Simulation summary

We ran r2SCAN+rVV10 on KAg2OsCl8 [P-1] and found that its Os–Cl nearest-neighbor distance is 2.31 Å, its Ag–Cl nearest-neighbor distance is 2.54 Å and its K–Cl nearest-neighbor distance is 3.07 Å.
When InSe2 [Cmcm] is calculated with r²SCAN, the dNN(Se–Se) is 2.72 Å and the In–Se nearest-neighbor distance is 2.73 Å.
We ran r2SCAN+U on Br2CrFGa [P4/mmm] and found that its Cr–F nearest-neighbor distance is 1.95 Å, its Cr–Br nearest-neighbor distance is 2.71 Å and its Ga–Br nearest-neighbor distance is 3.34 Å.
When Sc2NiSi3 [Fmmm] is calculated with r²SCAN, the Ni–Si nearest-neighbor distance is 2.16 Å and the Sc–Si nearest-neighbor distance is 2.89 Å.
We ran r²SCAN on B3N6NaRa4 [Im-3m] and found that its B–N nearest-neighbor distance is 1.35 Å, its Na–N nearest-neighbor distance is 2.71 Å and its Ra–N nearest-neighbor distance is 2.95 Å.
When FeMgO4V [P41] is calculated with r2SCAN+U, the Mg–O nearest-neighbor distance is 1.96 Å, the V–O nearest-neighbor distance is 1.99 Å and the Fe–O nearest-neighbor distance is 2.00 Å.
When Nb3WSe8 [Cm] is calculated with r2SCAN+rVV10, the W–Se nearest-neighbor distance is 2.53 Å and the Nb–Se nearest-neighbor distance is 2.58 Å.
When Co3Pt [P4/mmm] is calculated with r²SCAN, the dNN(Co–Co) is 2.45 Å and the dNN(Pt–Pt) is 2.64 Å.
We ran r2SCAN+rVV10 on PuRb3Se6Y2 [C2/m] and found that its Y–Se nearest-neighbor distance is 2.89 Å, its Pu–Se nearest-neighbor distance is 2.94 Å and its Rb–Se nearest-neighbor distance is 3.39 Å.
We ran r²SCAN on Ba3LaY2Cu6O14 [Fmm2] and found that its Cu–O nearest-neighbor distance is 1.84 Å, its Y–O nearest-neighbor distance is 2.28 Å, its La–O nearest-neighbor distance is 2.55 Å and its Ba–O nearest-neighbor distance is 2.73 Å.
We ran r2SCAN+rVV10 on La3Sr3Te8Y [R-3m] and found that its Y–Te nearest-neighbor distance is 3.14 Å, its La–Te nearest-neighbor distance is 3.23 Å and its Sr–Te nearest-neighbor distance is 3.27 Å.
When NpO8S2Tl [C2/m] is calculated with r²SCAN, the S–O nearest-neighbor distance is 1.45 Å, the Np–O nearest-neighbor distance is 2.41 Å and the Tl–O nearest-neighbor distance is 2.96 Å.